Calculated properties

| Crystal | System | Theory | Remark | Difference in gas-referenced transition-state energy between the covered and clean surfaces (covered − clean) [eV] |
|---|---|---|---|---|
| reaction Ir(acac)3* → Ir(acac)2* + acac* on Ir(211) precovered with 5.5 CH3 per nm² | 1.82 nm² cell, acac: acetylacetonate | RPBE//rev-vdW-DF2 | the clean surface's value is doubtful | 4.87 |